Simulation summary

Within LDA, RP Sr₄Zr₃O₁₀ (P21/c film in (001) orientation, strained 0% along both in-plane directions) (remark: not checked against measurements; the Ruddlesden-Popper cell can't hold tilts that may lower it) is found to have a strain-induced energy change ΔE from the zero-stress state of 0.7 meV per formula unit and an avg. in-plane stress (tensile +, compressive −) of 0.0 GPa.